Calculated properties

FeMn3Se4F4 (P3m1)
functional: TM
remark: doubtful: it includes the strain energy of another functional's geometry
MnSeF–FeSeF mixing energy (P3m1 endmembers as reference): 12.6 meV/atom